Comparing methods with experiment: density

### orthorhombic CaGeO3 perovskite
| source | value | notes |
|---|---|---|
| lab | 5.17 g/cm³ | perovskite |
| HSE06 | 5.17 g/cm³ | calculated |
| r2SCAN | 5.15 g/cm³ | calculated |
| PBEsol | 5.13 g/cm³ | calculated |
| LDA | 5.274 g/cm³ | calculated |
| PBE | 4.95 g/cm³ | calculated |

### CrOCl (Pmmn)
| source | value | notes |
|---|---|---|
| lab | 3.5 g/cm³ | - |
| r2SCAN | 3.47 g/cm³ | calculated |
| PBE | 3.15 g/cm³ | calculated |
| r2SCAN+U | 3.46 g/cm³ | calculated |
| r2SCAN+rVV10 | 3.64 g/cm³ | calculated |
| rev-vdW-DF2 | 3.634 g/cm³ | calculated |

### Na4SiO4 (P-1)
| source | value | notes |
|---|---|---|
| lab | 2.5 g/cm³ | - |
| lab | 2.65 g/cm³ | - |
| r2SCANh | 2.71 g/cm³ | calculated |
| PBE | 2.552 g/cm³ | calculated |
| HSE06 | 2.66 g/cm³ | calculated |
| PBEsol | 2.639 g/cm³ | calculated |
| r2SCAN | 2.69 g/cm³ | calculated |

### MnAlGe (P4/nmm)
| source | value | notes |
|---|---|---|
| lab | 5.65 g/cm³ | tetragonal |
| PBE | 6.44 g/cm³ | calculated |

### Sb2AsS2 (C2/m)
| source | value | notes |
|---|---|---|
| lab | 5.21 g/cm³ | paakkonenite |
| rev-vdW-DF2 | 5.2 g/cm³ | calculated |
| r2SCAN+D4 | 5.15 g/cm³ | calculated |
| r2SCAN | 4.98 g/cm³ | calculated |
| PBE | 4.95 g/cm³ | calculated |
| PBEsol | 5.468 g/cm³ | calculated |

### 3C-SiC
| source | value | notes |
|---|---|---|
| lab | 3.2 g/cm³ | cubic, 298 K |
| lab | 3.21 g/cm³ | 3C |
| lab | 3.211 g/cm³ | 3C |
| lab | 3.217 g/cm³ | β, zincblende, x-ray |
| PBE | 3.17 g/cm³ | calculated |
| r2SCAN | 3.22 g/cm³ | calculated |
| LDA | 3.258 g/cm³ | calculated |
| HSE06 | 3.24 g/cm³ | calculated |
| PBEsol | 3.215 g/cm³ | calculated |

### monoclinic Cr3Se4
| source | value | notes |
|---|---|---|
| lab | 5.818 g/cm³ | monoclinic, NiAs-related, X-ray density, X-ray diffraction |
| r2SCAN+rVV10 | 5.68 g/cm³ | calculated |
| PBE | 5.596 g/cm³ | calculated |
| r2SCAN | 5.59 g/cm³ | calculated |

### ZnTeO3 (Pbca)
| source | value | notes |
|---|---|---|
| lab | 5.31 g/cm³ | experimental, not X-ray density |
| r2SCAN | 5.56 g/cm³ | calculated |
| r2SCAN+rVV10 | 5.7 g/cm³ | calculated |